{"compound": "elementary step TaI5* → TaI4* + I* on the Al-terminated (110) surface of Al3Ta at a preadsorbed Al coverage of 17.2 nm⁻²", "system": "periodic surface cell of 1.4 square nanometres", "method": "harmonic transition-state theory on RPBE//rev-vdW-DF2", "remark": "may be too fast, as any rise to the separated fragments isn't counted", "log10 of the reactive sticking coefficient at 300 °C": -2.9}
{"compound": "an As vacancy near the interface of Al2O3 on Ga-terminated GaAs(001)", "system": "4.7 Å into the GaAs from interface 1, the upper cation-terminated (001) face of GaAs against Al2O3, at a site bonded to 4 Ga", "method": "HISS", "remark": "one site in one model; the same calculation in HSE06 missed its lab check", "Hubbard U of the defect level, U_eff, with q = +1 as the middle charge state [eV]": 0.91, "Hubbard U of the defect level, U_eff, with q = 0 as the middle charge state [eV]": -0.03}
{"compound": "interstitial H near the h-BN/monolayer WSe2 interface", "system": "3.3 Å into the h-BN from interface 2, bonded to 1 N at charge +1, bonded to 2 B at charge -1", "method": "TASK", "remark": "one site in one model; shallow levels aren't counted; includes a wider rearrangement of the stack", "equilibrium charge state at EF = E_VBM of monolayer WSe2 [e]": 1, "thermodynamically stable charge state q at EF = Ec of monolayer WSe2 [e]": -1}
{"compound": "Pt2Al3", "space_group": "P-3m1", "system": "freestanding 0.52-nm-thick (0001)-oriented thin film, 5-atomic-layer slab, Al-terminated on both sides, unrelaxed spacing of 0.97 Å to the subsurface Pt layer", "method": "PBEsol on rescaled r2SCAN geometries", "Fermi-level DOS per atom [states/(eV atom)]": 0.312}
{"compound": "a-In–Ga–Zn–O with cation ratio In:Ga:Zn = 5:1:6", "system": "H atom (neighbours Zn at 1.71 Å (which has 4 O), In at 1.87 Å (5 O), Zn at 2.17 Å (3 O); nearest O at 2.62 and 2.63 Å) at interstitial H (charge -1; as H on metal; nearest metals Zn at 1.7 Å, In at 1.9 Å, Zn at 2.2 Å, Zn at 3.3 Å and Zn at 3.3 Å)", "method": "HSE06 on r2SCAN geometries", "remark": "such values missed their lab check, which had only other elements; a learned potential made the glass; usually not the lowest form at this charge", "C_Q (e²qQ/h) of ²H [MHz]": 0.069, "asymmetry ηQ of the quadrupole coupling tensor": 0.14}
{"compound": "amorphous In-Ga-Zn oxide (In:Ga:Zn = 1:2:1)", "system": "O atom (bonded to 1 In and 2 Ga; 3.25 Å from the defect) at an O vacancy (charge 0; the missing O was bonded to 1 In, 1 Ga and 1 Zn; nearest metals Ga at 1.6 Å, Zn at 1.8 Å, In at 2.5 Å, Zn at 3.2 Å and Ga at 3.3 Å)", "method": "LAK on r2SCAN geometries", "remark": "such values missed their lab check; a learned potential made the glass", "oxygen-17 quadrupolar coupling C_Q [MHz]": 5.75}
{"compound": "indium gallium oxide (amorphous, 1 In per 5 Ga)", "system": "O atom (bonded to 3 Ga; 3.48 Å from the defect) (the lower in coupling of 2 such) at an O vacancy (charge +2; the missing O was bonded to 3 Ga; nearest metals Ga at 2.2 Å, Ga at 2.6 Å, Ga at 2.9 Å, Ga at 3.1 Å and Ga at 3.1 Å)", "method": "HSE06 on r2SCAN geometries", "remark": "such values missed their lab check; a learned potential made the glass", "oxygen-17 quadrupolar coupling C_Q [MHz]": 5.75}
{"compound": "Zn2SiO4 (amorphous)", "system": "reaction Zn-O + HCl → Zn-Cl + H-O of one molecule with one Zn-O bond, for one 3.36 Å bond chosen for a low-energy transition state, attacked Zn bonded to 3 O, leaving O bonded to 1 Si and 2 Zn at 64°, 113° and 139° to that bond", "method": "r2SCAN+rVV10", "remark": "a learned potential made the glass", "theoretical Eg(Γ) before the molecule arrives [eV]": 2.67}
{"compound": "GaP", "system": "Va_Ga-H_i pair, charge 0, spin 1, about C3v symmetry, nucleus: P with 4 Ga at 2.36 to 2.37 Å, 3.9 Å from the atom with the most spin, mean of 3 alike", "method": "HSE06", "net unpaired spin inside the atomic Voronoi polyhedron [electrons]": 0.030, "atomic s spin population ρs (PAW sphere) [electrons]": 0.001, "p-projected spin magnetization within the atom's PAW sphere [electrons]": 0.019}
{"compound": "ordered In0.25Al0.75P", "space_group": "P-43m", "system": "Au_i, alloy with an ordered atomic arrangement", "method": "DD-RSH-CAM", "remark": "a lower state may be missing; this method missed its lab check on levels", "zero-phonon line for hole capture in charge state 0 [eV]": 1.87, "Franck-Condon shift dFC for capture of a hole by a center of charge 0 [eV]": 0.45, "avg. phonon energy (h⁺ capture at q = 0) [meV]": 28, "lower bound to the Huang-Rhys S factor for hole capture at a centre in charge state 0": 16.3, "classical hole capture barrier (q = 0) [eV]": 1.11, "PL band maximum ħω_max for radiative capture of a VBM hole in charge state 0 [eV]": 1.42}
{"compound": "NiSi", "space_group": "Pnma", "system": "N at a vacancy of Ni near Ni on Si's site", "method": "PBEsol + defect scattering theory", "remark": "not checked against measurements; another form has nearly the same energy", "average residual resistivity per at.% over crystal directions, dilute limit [μΩ cm per at.%]": 34.1}
{"compound": "OH-terminated α-cristobalite SiO2(101) with 4.9 single Si-OH groups per nm²", "system": "gain peak (mostly the O-H stretch of OH bonded to Mg and Si) in the infrared difference spectrum (after less before, reacting groups only, field normal to the surface, 20 cm-1 line width) of the step O-SiMe3* + MgCp2 → O-Mg(C5H5)* + Si(C5H5)Me3 (earlier: SiMe3(NMe2) binds at O-H and loses NMe2 as HNMe2), slab model with a cell area of 1.6 nm²", "method": "r2SCAN+rVV10", "remark": "not checked against measurements; the product may have lower forms", "per-cell gain in infrared absorption intensity, given as that of one equally tall line [km/mol]": 32}
{"compound": "AlN(0001), with OH on three in four of the top Al atoms and H2O on the rest", "system": "O atom (in C2H3O2; bonded to C, and to Al of the surface) of reacted acetic acid (split into C2H3O2 (on Al) and H (on O)), coverage 1.00 per nm²", "method": "PBEsol ΔSCF on r2SCAN+rVV10 geometries", "remark": "its lab check passed, but had no case like this; the slab has an unscreened polarization field; the surface is metastable, as it has a lower form; the slab's own field lowers the top's lines by roughly 0.55 eV against the substrate's; other products may be lower", "EB(O 1s) (adsorbate-free surface E_vac = 0, calibrated to one experimental line) [eV]": 537.29}
{"compound": "Ta2AlC", "space_group": "P63/mmc", "system": "antimony hopping between interstitial positions", "method": "r2SCAN", "μ(Sb) at the transition state [μ_B]": 0, "V_rel (saddle point) [Å^3]": 19.8, "minimum Sb-Al distance at the transition state [angstrom]": 2.64, "minimum Sb-Ta distance at the transition state [angstrom]": 2.69}
{"compound": "the reaction Si2H6* → SiH3SiH2* + H* on Co/Si-terminated CoSi(100) precovered with 1.9 (EtCp) per nm²", "system": "1.56 nm² cell", "method": "r2SCAN+rVV10//rev-vdW-DF2", "remark": "the same calculation in rev-vdW-DF2 missed its lab check on clean surfaces' barriers; the slab's lower magnetic state isn't used; the clean surface's value is doubtful; the clean surface's cell may differ in width", "change in transition-state energy from the clean surface, with both energies relative to the gas [eV]": 0.05}
{"compound": "InGaZnO4", "space_group": "P2/m", "system": "W_Ga, Ga/Zn row ordering, q = +2, S = 1/2, near-Cs symmetry", "method": "HSE06", "remark": "sensitive to the k-mesh", "summed spin population Σρ(Ga) [electrons]": 0.02, "summed spin population Σρ(In) [electrons]": 0.01, "summed spin population Σρ(O) [electrons]": 0.24, "summed spin population Σρ(W) [electrons]": 0.72, "summed spin population Σρ(Zn) [electrons]": 0.00}